DFT results

Q: What does LDA give for the (10-10) surface plane of Hf2CH (R-3m) (4.7 Å thick film)?
A: The DOS within ~0.2 eV of E_F is 0.650 states/eV per atom.

Q: What does RPBE give for Mn (Fm-3m) (remark: doubtful)?
A: The DOS within ~0.2 eV of E_F is 1.491 states/eV per atom and the ⟨v_F⟩ is 3.958 10⁵ m/s.

Q: What does PBE give for Ru3Co4 (C2/m)?
A: The DOS within ~0.2 eV of E_F is 1.352 states/eV per atom.

Q: What does PBE give for InZrCN (P4/mmm)?
A: The DOS within ~0.2 eV of E_F is 0.208 states/eV per atom and the ⟨v_F⟩ is 7.311 10⁵ m/s.

Q: What does PBE give for the (100) surface plane of In6Al (C2/m) (11.7 Å thick film) (remark: doubtful)?
A: The DOS within ~0.2 eV of E_F is 0.502 states/eV per atom.

Q: What does PBE give for TaNb2CN2 (Imm2)?
A: The DOS within ~0.2 eV of E_F is 0.364 states/eV per atom.

Q: What does PBE give for the (100) surface plane of B3N2As (C2/m) (16.2 Å thick film)?
A: The DOS within ~0.2 eV of E_F is 0.130 states/eV per atom.

Task: estimate the r²SCAN result for the (110) surface plane of PtAgCu2 (Pmm2) (4.4 Å thick film) (remark: doubtful).
Answer: DOS within ~0.2 eV of E_F 0.463 states/eV per atom

Task: estimate the PW91 result for a (111)-cut slab of W (ca. 7 Å thick).
Answer: DOS within ~0.2 eV of E_F 0.915 states/eV per atom

Q: What does vdW-DF-cx give for CoNiCuAl3 (Amm2)?
A: The DOS within ~0.2 eV of E_F is 0.433 states/eV per atom.

Q: What does PBEsol give for the (001) surface plane of IrRh2Al3 (C2/m) (19.0 Å thick film)?
A: The DOS within ~0.2 eV of E_F is 0.261 states/eV per atom.

Q: What does r2SCAN+SOC give for the (010) surface plane of Nb3WSi8 (Immm) (12.2 Å thick film)?
A: The DOS within ~0.2 eV of E_F is 0.375 states/eV per atom.

Q: What does PBEsol give for the (110) surface plane of CsK3 (P4/mmm) (15.1 Å thick film) (remark: doubtful)?
A: The DOS within ~0.2 eV of E_F is 0.873 states/eV per atom.

Task: estimate the PBE result for the (010) surface plane of C54 TiGe2 (Fddd) (10.7 Å thick film).
Answer: DOS within ~0.2 eV of E_F 0.518 states/eV per atom

Q: What does vdW-DF give for a 2D sheet of VSe2 (P-3m1) (1 ML)?
A: The DOS within ~0.2 eV of E_F is 0.983 states/eV per atom.

Task: estimate the PBEsol result for the (001) surface of Fe2CoPd (Cmcm) (8.1 Å film).
Answer: DOS within ~0.2 eV of E_F 0.869 states/eV per atom, near-E_F spin polarization -62.29 % and maximum local spin moment 3.002 μ_B